Calculated properties

Calculations on Ca1 Co2 Ga1 Si1 (I4mm) (using the CaCo2SiSb cell parameters) with DFT (PBEsol) (remark: without LO-TO splitting) yield a highest-frequency Γ mode without LO–TO splitting of 391 cm^-1. With r2SCANh, we obtain for As1 Cd1 Cs1 (P4/nmm) a calculated band gap of 0.96 eV. With DFT (r2SCAN), we obtain for NaBaAs (F-43m) a V/N of 34.9 Å³ per atom. Calculations on chalcopyrite ZnSnN2 (I-42d) (+1% biaxial strain in the (001) plane) with PET-MAD-S 1.6 (machine-learned potential) yield a minimum optical phonon frequency ω_min at the Γ point (imaginary modes negative) of 148.3 cm^-1. Calculations on Cd1 Ga1 Zn2 (P4/mmm) with DFT (PBEsol) (remark: without LO-TO splitting) yield a highest-frequency Γ mode without LO–TO splitting of 219 cm^-1. With DFT (PBEsol), we obtain for Ge1 K2 Mg1 S2 Se2 (C2) an isotropic shear modulus μ (Hill approximation) of 14.25 GPa, a Young's modulus E in the Hill approximation of 36.03 GPa, a highest phonon frequency at q = 0 for the cell used in the calculation of 371.6 cm^-1, a mixing energy relative to K2MgGeSe4 and K2MgGeS4 in the I-42m structure of 4.958 meV/atom, a VRH Poisson's ratio of 0.264 and a polycrystalline longitudinal sound velocity of 3.654 km/s. Calculations on Au2 Ge2 La1 Zr1 (P-3m1) with hybrid DFT (HSE06) yield a minimum optical phonon frequency ω_min at the Γ point (imaginary modes negative) of -33.76 cm^-1. With DFT (LDA), we obtain for BaSrAuAg (F-43m) a formation enthalpy of -0.44 eV atom⁻¹.